Formula & Symmetry & Case & observed & Theory & Remark & Result \\
\hline
CsKS & No. 129 & - & - & RS-DDH & - & theoretical largest gap near E$_F$ 4.288 eV; theoretical E$_{LUMO}$ − E$_{HOMO}$ 4.288 eV \\
L12 TaRh$_3$ & No. 221 & (111) slab, film thickness 6.7 Å & - & PBEsol+DMFT & - & maximum dynamically screened moment of a d shell in the paramagnetic state 0.111 μ_B; highest instantaneous on-site magnetic moment of the d electrons 1.277 μ_B; quasi-particle mass in units of the bare band mass 1.152 \\
RuNi$_3$Al$_4$ & No. 65 & substitutional Au impurity at the Ru site, site fraction 1/4 & - & SevenNet-l3i5 (machine-learned potential) & - & substitution energy 1.60 eV \\
Ba$_3$SrTa$_2$O$_9$ & No. 164 & substitutional S impurity at the O site (6-fold site), site fraction 1/27 & - & MACE-MPA-0 (machine-learned potential) & - & substitution energy 3.15 eV \\
MgWRh$_6$ & No. 123 & substitutional Ca impurity at the Mg site, site fraction 1/4 & - & rev-vdW-DF2 & - & mean density of states in a window of roughly ±0.4 eV centred on E$_F$ 0.863 states/eV per atom \\
La$_5$NS$_4$ & No. 12 & - & - & DFT (PBEsol) & - & unit-cell parameter a 6.876 Å; lattice parameter b 3.972 Å; lattice constant c 17.02 Å \\
Sc4As3Te & P63/mmc & - & - & r²SCAN+SOC & doubtful: it includes the strain energy of another functional's geometry & ΔE$_f$ -1.60 eV atom⁻¹ \\
V$_{11}$Ru & No. 71 & (001) slab, film thickness 18.7 Å & - & r²SCAN+SOC & doubtful: it includes the strain energy of another functional's geometry & surface energy σ 2.85 J m⁻² \\
CaSn$_2$S$_5$ & No. 59 & neutral vacant Ca site, 32-atom supercell & - & optB86b-vdW & - & total magnetic moment per cell 1.998 μ_B; maximum spin magnetic moment on a single atom 0.283 μ_B \\
YB$_4$ & No. 127 & substitutional Bi impurity at the Y site, site fraction 1/8 & - & rev-vdW-DF2 & doubtful: it includes the strain energy of another functional's geometry & substitution energy 5.48 eV \\
orthorhombic perovskite ScAlO$_3$ & - & (100) slab, film thickness 5.2 Å & - & mBEEF & doubtful: it includes the strain energy of another functional's geometry & surface energy σ 1.60 J m⁻² \\
CsBe2I5 & C2 & S substituting for I (site 1 of 3), 1 in 20 & - & HSE06 hybrid DFT & - & substitution energy 1.36 eV \\
Li2FeAlO4 & Pmn21 & neutral Li vacancy, 32-atom cell & - & DFT (PBEsol) & - & total magnetic moment per cell 19 μ_B; maximum spin magnetic moment on a single atom 3.744 μ_B \\
LiAuS$_2$ & No. 12 & (100) slab, film thickness 13.4 Å & - & SCAN & - & CBM depth below vacuum 5.41 eV \\
arsenopyrite-type RhP2 & P21/c & - & - & rSCAN & doubtful: it includes the strain energy of another functional's geometry & ΔE$_f$ -0.72 eV atom⁻¹ \\
Ti$_5$Ge$_3$ & No. 193 & substitutional Rh impurity at the Ti site (15-fold site), site fraction 1/20 & - & OFR2 & - & mean density of states in a window of roughly ±0.4 eV centred on E$_F$ 0.765 states/eV per atom \\
Ruddlesden-Popper Ba$_2$ZrO$_4$ & - & - & - & DD-r²SCANH & - & theoretical largest gap near E$_F$ 5.463 eV; theoretical E$_{LUMO}$ − E$_{HOMO}$ 5.463 eV \\
Hf$_2$TaNi & No. 123 & (110) slab, film thickness 6.6 Å & - & DFT (PBEsol) & - & mean density of states in a window of roughly ±0.2 eV centred on E$_F$ 0.945 states/eV per atom \\
ordered PbSe$_{0.75}$Te$_{0.25}$ & No. 69 & - & - & r2SCAN meta-GGA & - & volume per atom 30.8 A^3/atom \\
Na$_2$Pb$_2$S$_3$ & No. 2 & substitutional In impurity at the Pb site, site fraction 1/10 & - & r2SCAN meta-GGA & - & unit-cell parameter a 4.289 Å; lattice parameter b 7.075 Å; lattice constant c 7.310 Å; ⟨d⟩ from the doped site to its 5 NNs 2.829 Å; relative change in volume per atom -0.850 % \\
Zr$_2$AuAl$_2$ & No. 127 & - & - & r²SCAN+SOC & - & mean density of states in a window of roughly ±0.4 eV centred on E$_F$ 0.382 states/eV per atom \\
InCuHfSe$_3$ & No. 63 & substitutional Cd impurity at the In site, site fraction 1/6 & - & r2SCAN meta-GGA & - & unit-cell parameter a 3.820 Å; lattice parameter b 14.33 Å; lattice constant c 10.10 Å; ⟨d⟩ from the doped site to its 12 NNs 3.454 Å; relative change in volume per atom -1.260 % \\
ordered La$_4$As$_{2.5}$P$_{0.5}$ & No. 82 & - & - & HSE06 hybrid DFT & - & mean density of states in a window of roughly ±0.4 eV centred on E$_F$ 0.752 states/eV per atom \\
In$_2$Al$_2$P$_3$Sb & No. 8 & - & - & r2SCAN meta-GGA & - & volume per atom 25.0 A^3/atom \\
h-BN & P63/mmc & Zn substituting for B, 1 in 24 & undoped BN (h-BN, P63/mmc): band gap 5.9 eV (approximate) & PBEsol0 & - & theoretical largest gap near E$_F$ 3.854 eV; theoretical E$_{LUMO}$ − E$_{HOMO}$ 0.000 eV; total magnetic moment per cell 1 μ_B; maximum spin magnetic moment on a single atom 0.197 μ_B \\
In$_3$BiTe & No. 11 & (010) slab, film thickness 7.1 Å & - & HSE06 hybrid DFT & doubtful: it includes the strain energy of another functional's geometry & surface energy σ 0.17 J m⁻² \\
Cd2HgS3 & P63mc & neutral S-on-Hg antisite, 36-atom cell, from the pure elements & - & r2SCAN meta-GGA & - & defect formation enthalpy ΔH$_f$ 2.05 eV \\
scheelite ScVO$_4$ & - & substitutional Re impurity at the vanadium site, site fraction 1/8 & - & vdW-DF & - & total magnetic moment per cell 1.996 μ_B; maximum spin magnetic moment on a single atom 1.151 μ_B \\
ScCuHfS$_4$ & No. 74 & substitutional P impurity at the S site (next to 1 Cu, 1 Hf and 2 Sc), site fraction 1/16 & - & r²SCAN+D3(BJ) & - & substitution energy 2.73 eV \\
CaHfIr & P4/nmm & (100) surface, 6.7 Å film & - & HSE06 hybrid DFT & - & work function φ 3.42 eV \\
CdHg2ZnTe4 & P1 & neutral Cd-on-Hg antisite (site 1 of 2), 32-atom cell & - & M06-SX & - & theoretical largest gap near E$_F$ 1.079 eV; theoretical E$_{LUMO}$ − E$_{HOMO}$ 1.079 eV \\
RuBiSb & No. 14 & (010) slab, film thickness 6.8 Å & - & AM05 & doubtful: it includes the strain energy of another functional's geometry & surface energy σ 1.07 J m⁻² \\